DFT results

PET-MAD-S 1.6 (machine-learned potential) run on ScCu2 (space group I4/mmm) finished: bulk modulus B0 = 100 GPa
PBEsol run on zinc-blende SnGe, -1.6% biaxial strain parallel to (001) finished: bulk modulus B0 = 58 GPa